La4GaAl3 in Pmm2
functional: DFT (r2SCAN)
net magnetic moment: 0.0 μB per atom

Y2CoIr3 in R-3m
functional: DFT (r2SCAN)
field gradient Vzz (Ir): -23.8 ×10²¹ V/m²
field gradient's asymmetry (Ir): 0.71
quadrupole coupling size (Ir): 469 MHz
highest NQR line (Ir): 253 MHz